a-Sn-Zn-O with an Sn:Zn atomic ratio of 2:1
functional: r²SCAN
remark: a learned potential made the glass; not checked against measurements
fraction of O atoms with coordination number 2: 2 %
fraction of O atoms with coordination number 3: 74 %
fraction of O atoms with coordination number 4: 24 %